When Tb$_2$Zn$_2$Ga$_3$ [Cmcm] is calculated with r2SCAN, the density is 8.05 g/cm³, the energy above competing phases is 7 meV/atom and the states at Fermi level is 0.28 per eV per atom.